- orthorhombic PbBiFeTiO6 in Imm2, (100)-plane biaxial strain: -0.5%: DFT-PBEsol direction-averaged hole mass mh (harmonic mean) 1.926 mₑ, largest atomic spin magnetic moment 3.861 μB, E_strained − E_unstrained 0.507 meV per atom, mean in-plane normal stress in the tension-positive convention -0.904 GPa
- rhombohedral Ga3LuO6 in R3: revPBE direction-averaged hole mass mh (harmonic mean) 2.507 mₑ
- Sn2HfSiO8 in Cmm2: DFT (LDA) direction-averaged hole mass mh (harmonic mean) 1.658 mₑ
- trigonal TiSnS4 in P3m1: DFT-r2SCAN (remark: doubtful) direction-averaged hole mass mh (harmonic mean) 0.283 mₑ
- GeSi2N4 in Cc, +1% biaxial strain in the (001) plane: GFN1-xTB (tight binding) (remark: doubtful) direction-averaged hole mass mh (harmonic mean) 2.337 mₑ
- InGaSSe in P-6m2: PBE+D3(BJ) direction-averaged hole mass mh (harmonic mean) 0.363 mₑ
- monoclinic ScAl3O6 in Cm: DFT-PBEsol direction-averaged hole mass mh (harmonic mean) 3.918 mₑ
- orthorhombic BaTiO3 in Amm2, biaxially strained by +1.5% in the (010) plane, cell otherwise fixed: GLLB-SC (remark: doubtful) direction-averaged hole mass mh (harmonic mean) 1.372 mₑ
- orthorhombic Ga2BP3 in Imm2, (001)-plane biaxial strain: -1.5%: PBEsol+D3(BJ) direction-averaged hole mass mh (harmonic mean) 0.246 mₑ
- cubic Cs2RbInF6 in Fm-3m, -1.5% [111] uniaxial strain: DFT-PBEsol (remark: doubtful) direction-averaged hole mass mh (harmonic mean) 1.785 mₑ
- orthorhombic GaSc5N6 in Amm2, (001)-plane biaxial strain: -0.5%: DFT-PBEsol direction-averaged hole mass mh (harmonic mean) 0.366 mₑ, E_strained − E_unstrained 0.544 meV per atom, mean in-plane normal stress in the tension-positive convention -1.237 GPa
- WMoS3Se in P3m1, +1.2% biaxial strain in the (0001) plane: GFN1-xTB (tight binding) (remark: doubtful: it relaxed to a cell whose proportions differ from the given one's by over 8%) direction-averaged hole mass mh (harmonic mean) 0.619 mₑ, E_strained − E_unstrained 3.177 meV per atom, mean in-plane normal stress in the tension-positive convention 2.346 GPa
- 6R-PbI2: GLLB-SC direction-averaged hole mass mh (harmonic mean) 0.869 mₑ
- Sr2Zr7O16 in R-3: DFT-PBEsol direction-averaged hole mass mh (harmonic mean) 3.073 mₑ
- MgZn2Se3 in Imm2, +3% uniaxial strain along [001]: DFT-r2SCAN direction-averaged hole mass mh (harmonic mean) 0.372 mₑ, E_strained − E_unstrained 2.894 meV per atom, uniaxial stress (tension positive) 1.399 GPa
- tetragonal MgGeO2 in P4mm: LDA (VWN) direction-averaged hole mass mh (harmonic mean) 1.684 mₑ